First-principles data

At the HSE06 hybrid DFT level, KBe₂F₅ [No. 150] shows a calculated band gap E_g of 9.64 eV.